Calculations on atomic H on Al–Rh-terminated RhAl(110) in the presence of 11.9 preadsorbed H per nm² (simulation cell of 1.01 nm² in the surface plane) with rev-vdW-DF2 yield a shortest bond from adsorbate H to surface Rh of 1.63 Å.